DFT results

DFT-LDA predicts that RuAl3 (P63/mmc) has a mean atomic volume of 14.9 Å³ per atom.